Simulation summary

Formula; Symmetry; System; Theory; Calculated min. direct gap [eV]
ordered Mg0.25Cd0.25Hg0.5S; No. 6; -; DD-r²SCANH+SOC; 2.083
In2Al2PAs3; P3m1; +2.4% biaxial strain in the (10-10) plane, other dimensions held; DD-RSH-CAM; 1.152
InAlS3; No. 160; (0001) in-plane biaxial strain of +0.75%; M08-SO; 5.052
In3Ga2AlP6; No. 156; -; HSE06; 1.427